hybrid DFT (HSE06) predicts that threefold vacancy beside Si in HfO2, 4 nm on 3 nm of SiO2 has an E$_b$ of 0.987 eV.